First-principles data

1. m-HfO2, Si-N pair (Si_Hf–N_i), charge +2, C1 symmetry: PBEsol at r2SCAN's lattice ⟨d(N–O)⟩ over 2 O neighbors of the defect N 1.315 Å, ⟨d(Si–O)⟩ over 2 O neighbors of the defect Si 1.671 Å
2. MgO (space group Fm-3m), interstitial Ge, in the lowest form on its migration path: HSE06 hybrid DFT (remark: not checked against measurements) lowest eigenvalue of the elastic dipole tensor in charge state +2, with the Fermi level at the VBM (positive for lattice expansion) 27.5 eV, elastic dipole tensor, middle principal component, q = +2, EF at VBM, positive if the defect expands the lattice 27.5 eV, maximum principal elastic dipole, charge +2, EF − E_VBM = 0 (positive for expansion) 39.8 eV
3. gas-phase oxidative addition Rh(MeCp) + NH3 → RhH(MeCp)(NH2): CCSD(T)//ωB97X-D3(BJ) (remark: the same calculation in ωB97M-V missed its lab check on transition metals' reaction enthalpies) reaction enthalpy ΔHr (298 K) -154.2 kJ/mol
4. B(OH)2-OSi(OH)3 + HF + H3O⁺ reaction in water (B-O cleavage, borosilicate glass cluster model), 3 further explicit waters, etchant at 1 mol/L, its parts already together, associative path: PBE0-D3(BJ)/SMD//B3LYP-D4 (remark: this method missed its lab check) effective activation Gibbs energy at 25 °C (maximum rise above the lowest preceding minimum, reactants included) 46.6 kJ/mol, log10 of the reaction rate per bond in 1/s from the Eyring equation at 25 °C with the preassociated etchant complex at 1 M 4.6
5. metathesis reaction SiCl(CH3)3 + SiH2Cl2 → SiCl2(CH3)2 + SiH2ClCH3 in the gas phase: transition-state theory with Eckart tunneling on r2SCAN-D4//ωB97X-D3(BJ) (remark: not checked against measurements) log10 of the bimolecular rate constant in cm³/(molecule·s) at 100 °C (high-pressure limit) -48.1, log10 of the bimolecular rate constant in cm³/(molecule·s) at 200 °C (high-pressure limit) -41.3, log10 of the bimolecular rate constant in cm³/(molecule·s) at 300 °C (high-pressure limit) -36.8, log10 of the bimolecular rate constant in cm³/(molecule·s) at 400 °C (high-pressure limit) -33.6
6. bare Ru(0001) surface, reaction RuCpEt(CO)2 → C9H9O2Ru* + H* (by C-H scission; RuCpEt(CO)2 = dicarbonyl(cyclopentadienyl)(ethyl)ruthenium) at a full inhibitor layer of acetic acid (bound by AcOH → C2H3O2* + ½ H2; 7.6 per nm²), less one molecule per cell,, 1.57 nm² cell, gas at 10 Pa: transition-state theory on optB88-vdW//r2SCAN+rVV10 (remark: not checked against measurements; with estimated vibrations) Arrhenius parameter Ea for the rate constant from the adsorbed state at 250 °C 1.11 eV, log10(k/s⁻¹) from the adsorbed state at 250 °C 0.4, log10 γ (γ = reaction probability per collision) at 250 °C -12.5
7. isolated W adatom on clean β-Mo2N(001): rev-vdW-DF2 (remark: the same calculation in r2SCAN+rVV10 missed its lab check on metal adatoms; the adatom is metastable, as it's lower once it enters or rearranges the surface) adatom adsorption energy, E_ads = E(slab+atom) − E(slab) − E(atom) -6.049 eV
8. dissociative (e,2e) ionization of gas-phase Co(OAc) to Co⁺ and neutral OAc: r2SCAN-D4//ωB97X-D3(BJ) (remark: not checked against measurements) minimum energy thermochemically required for the reaction at 0 K 11.51 eV
9. gas-phase dissociative electron attachment e⁻ + MoOCl(OEt) → MoO(OEt)⁻ + Cl: r2SCAN-D4//ωB97X-D3(BJ) (remark: not checked against measurements) minimum energy thermochemically required for the reaction at 0 K 3.63 eV
10. OH-terminated amorphous SiO2 (4.1 OH nm⁻²), reaction O-H* + HfCp2Cl2 → O-Hf(C5H5)2Cl* + HCl (HfCp2Cl2 = dichlorobis(cyclopentadienyl)hafnium) at a full inhibitor layer of bis(dimethylamino)dimethylsilane (bound by SiMe2(NMe2)2 + H* → SiC4H12N* + C2H7N; 2.1 per nm²), 1.45 nm² cell: ωB97M-V//r2SCAN+rVV10 (remark: not checked against measurements; an unconfirmed saddle; one patch of a glass that a learned potential made; the slab has a lower form) TS energy relative to separated reactants 0.58 eV, transition-state energy relative to the adsorbed state 1.57 eV, TS energy on the inhibited surface relative to that on the uninhibited surface, each at its best site 1.01 eV
11. the gas-phase ion-pair formation e⁻ + Sn(OAc) → Sn⁺ + OAc⁻ + e⁻: B2GP-PLYP-D3(BJ)//ωB97X-D3(BJ) (remark: not checked against measurements) minimum energy thermochemically required for the reaction at 0 K 7.95 eV
12. gaseous Y(SH)⁻, anion of: (sulfanyl)yttrium: ωB97M-V//ωB97X-D3(BJ) ground state multiplicity M 2
13. the gas-phase reaction Zn(NEtMe)2 + NH3 → Zn(NH2)(NEtMe) + HNEtMe: transition-state theory on r2SCAN-D4//PBE0-D3(BJ) (remark: not checked against measurements; the saddle lies below the separated products; the barrier from the reactants' complex may be much higher) log10 of the pseudo-first-order rate constant in s⁻¹ at 100 Pa of co-reactant and 200 °C 2.5, log10 of the pseudo-first-order rate constant in s⁻¹ at 100 Pa of co-reactant and 300 °C 2.5, log10 of the pseudo-first-order rate constant in s⁻¹ at 100 Pa of co-reactant and 400 °C 2.5
14. Si(100)-(2×1) with each dimer carrying OH on one atom and H on the other, OH always on the same side of the row, reaction O-H* + MoO2Cl2 → O-MoO2Cl* + HCl (first ligand exchange), 1.18 nm² cell: rev-vdW-DF2//r2SCAN+rVV10 (remark: r2SCAN+rVV10 missed its lab check on barriers) forward reaction barrier from the adsorbed state 0.69 eV, transition state energy with respect to the isolated reactants -0.13 eV, barrier for the back reaction of the adsorbed products 0.12 eV, max(Ej − Ei) over all states i and later states j of the reaction path, including the desorbed state 0.69 eV
15. Bi at the Σ5 symmetric tilt grain boundary on the (310) plane with [001] tilt axis in fcc Cu, most stable site, one solute atom per 0.81 nm²: r2SCAN meta-GGA nearest Cu neighbour distance from the Bi solute 2.73 Å, net Bader charge of the Bi solute 0.26 e, V_Voronoi of the Bi solute 15.9 Å³
16. CCl2I + Br⁺ + 2e⁻ channel in the electron ionization of gas-phase CCl2BrI: CCSD(T)//ωB97X-D3(BJ) minimum energy thermochemically required for the reaction at 0 K 13.90 eV
17. SiF2* → SiF* + F* step on the Si-terminated RhSi(011) slab (MnP prototype, axes b < a < c): harmonic transition-state theory on rev-vdW-DF2 (remark: this method missed its lab check on barriers) lg(k_fwd/s⁻¹) at 200 °C 7.6, lg(k_fwd/s⁻¹) at 300 °C 8.4, lg(k_fwd/s⁻¹) at 400 °C 9.1, log10 of the reverse rate coefficient in s⁻¹ per surface site at 300 °C, for unit coverages of the reacting species 9.3, log10 of the reactive sticking coefficient at 300 °C 0.0
18. pristine Rh(111), O atom (bonded to C; O-C 1.19 Å) of intact adsorbed dicobalt hexacarbonyl tert-butylacetylene, coverage 1.01 per nm²: r2SCAN on r2SCAN+rVV10 geometries (remark: at best metastable, as a reacted form is lower) ground-state Bader charge of O -1.16 e, O Bader charge (core-hole state, incl. hole charge) -0.77 e, adsorbate Bader electron gain in the core-hole state (overstates charge transfer) 0.88
19. clean β-Si3N4(0001) surface, surface Si atom (bonded to 3 N, and to Cl of the adsorbate; 0.1 Å below the adsorbate-free surface's top heavy atom; one of 3 alike) beside the adsorbed product of the step HfCl3* → HfCl2* + Cl* (earlier: HfCl4 dissociates at its bond to Cl), coverage 0.67 per nm²: PBEsol ΔSCF on r2SCAN+rVV10 geometries (remark: its lab check passed, but had no case like this; the surface is metastable, as it has a lower form; the product may have lower forms) Si 2p3/2 XPS peak position on a binding-energy scale zeroed at the adsorbate-free surface's vacuum level and calibrated with one measured line 107.28 eV, binding energy offset of the silicon 2p3/2 photoemission peak from the substrate's own peak 0.55 eV
20. gas-phase dissociative ionization e⁻ + RuCpMe(CO)2 → RuMe(CO)2 + Cp⁺ + 2 e⁻: ωB97M-V//ωB97X-D3(BJ) (remark: not checked against measurements) minimum energy thermochemically required for the reaction at 0 K 12.51 eV
21. reaction Co(CH2CHCH2)(CO)3(g) + 2 SiH4(g) → CoSi2(s) + CH3CHCH2(g) + 3 CO(g) + 7/2 H2(g): ωB97M-V with measured sublimation enthalpies and rev-vdW-DF2's formation energy of the solid (remark: this method missed its lab check) enthalpy change of the reaction at 298 K -2.15 eV
22. bare TiN(100) versus amorphous SiO2 with 4.1 OH per nm², initial uptake of tricarbonyl(1,3-cyclohexadiene)ruthenium after the inhibitor pyridine (100 Pa; a full layer wherever it stays), precursor at 10 Pa: transition-state theory on rev-vdW-DF2//r2SCAN+rVV10 (no better than guessing on published processes) (remark: this method missed its lab check on sticking probabilities; first steps on ideal surfaces, not a film's selectivity; one patch of a glass that a learned potential made; the limits are for a further step that takes 1 s or no time; the slab has a lower form; this approach missed its lab check on selectivity; uptake on SiO2 may be too low; uptake on TiN(100) is rough) lower limit of log10 of the uptake rate on TiN(100) over that on SiO2 at 150 °C -28.1, lower limit of log10 of the uptake rate on TiN(100) over that on SiO2 at 250 °C -25.3, lower limit of log10 of the uptake rate on TiN(100) over that on SiO2 at 350 °C -23.4, upper limit of the common logarithm of the ratio of the uptake rate on the (100) surface of TiN to that on SiO2 at 150 °C -15.0, upper limit of the common logarithm of the ratio of the uptake rate on the (100) surface of TiN to that on SiO2 at 250 °C -10.5, upper limit of the common logarithm of the ratio of the uptake rate on the (100) surface of TiN to that on SiO2 at 350 °C -9.2
23. CoCl(AsH3) + Cl⁺ + 2e⁻ channel in the electron ionization of gas-phase CoCl2(AsH3): PBE0-D3(BJ)//ωB97X-D3(BJ) (remark: not checked against measurements) minimum energy thermochemically required for the reaction at 0 K 16.57 eV
24. a-InGaZnO4 (low density, 5.24 g/cc), Ga atom (bonded to 4 O; 3.39 Å from the defect) at interstitial H (charge -1; as H on metal; nearest metals Ga at 1.6 Å, Zn at 2.4 Å, Zn at 2.4 Å, Zn at 2.8 Å and In at 3.0 Å): r2SCAN meta-GGA (remark: such values missed their lab check; a learned potential made the glass; usually not the lowest form at this charge) ⁷¹Ga quadrupole coupling C_Q (eQV_zz/h) 8.9 MHz, η (EFG) 0.14
25. a single Au adatom on Ir(111): transition-state theory on PBEsol with r2SCAN+rVV10's prefactor (remark: the same calculation in r2SCAN+rVV10 missed its lab check on barriers) single-path hopping rate in the most favourable direction at 25 °C 1.4e+09 s⁻¹, single-path hopping rate in the most favourable direction at 100 °C 5.5e+09 s⁻¹, single-path hopping rate in the most favourable direction at 250 °C 2.6e+10 s⁻¹
26. cleavage of chlorine from surface-bound SiCl4, with SiCl3 and Cl both staying adsorbed, on NiSi2(111) terminated by silicon: optB88-vdW//rev-vdW-DF2 (remark: not checked against measurements) reaction energy for separately adsorbed reactants and products -1.07 eV
27. reaction of InF3 with N2H4 to form In(NH2NH)F2 and HF in the gas phase: r2SCAN-D4//ωB97X-D3(BJ) reaction enthalpy ΔHr (298 K) 34.2 kJ/mol
28. elementary step CH3CH* → CH3C* + H* at the Co/Si-terminated (100) surface of CoSi: RPBE//rev-vdW-DF2 transition-state energy relative to the adsorbed reactant 0.74 eV
29. amorphous multicomponent oxide with In, Ga and Zn cations in a mole ratio of 2:3:1, O atom (of a hydroxyl; neighbours Ga at 1.91 Å (which has 5 O), In at 2.16 Å (6 O); H at 0.979 Å; 0.98 Å from the defect) at interstitial H (charge +1; as a hydroxyl; nearest metals Ga at 2.4 Å, Ga at 2.7 Å, In at 2.7 Å, Zn at 2.8 Å and Ga at 2.9 Å): LAK on r2SCAN geometries (remark: such values missed their lab check; a learned potential made the glass; the sign means little, as η is near 1) ¹⁷O quadrupole coupling constant (C_Q) -6.06 MHz, η (EFG) 0.78
30. OH-covered m-ZrO2(-111) with 4.5 nm⁻² bridge-bonded OH, after one-for-one Br-for-OH exchange of 0.8 OH nm⁻², 1.33 nm² cell: r2SCAN+rVV10 highest occupied energy level in the top half of the slab with respect to vacuum -6.58 eV, lowest unoccupied state in the upper half of the slab, referenced to the vacuum level -2.53 eV
31. cleavage of hydrogen from surface-bound CH3C, with CH2C and H both staying adsorbed, on TaSi2(10-12) terminated by silicon: r2SCAN+rVV10//rev-vdW-DF2 (remark: the same calculation in rev-vdW-DF2 missed its lab check) transition-state energy relative to the adsorbed reactant 0.87 eV
32. amorphous In-Zn-O with In:Zn = 1:1, O atom (neighbours In at 2.10 Å (which has 6 O), In at 2.12 Å (4 O), In at 2.18 Å (6 O); 3.3 Å from the defect) at an O vacancy (charge +1; the missing O was bonded to 2 In and 2 Zn; nearest metals Zn at 1.9 Å, In at 2.0 Å, In at 2.1 Å, Zn at 2.3 Å and Zn at 3.1 Å): HSE06 on r2SCAN geometries (remark: not checked against measurements; a learned potential made the glass; it may ionize in a larger cell; this form is never the stable one in HSE06) ¹⁷O isotropic hfcc -35.9 MHz, ¹⁷O hyperfine principal value (smallest in magnitude) -25.8 MHz, principal ¹⁷O HFCC (middle in magnitude) -26.0 MHz, principal ¹⁷O HFCC (largest in magnitude) -56.0 MHz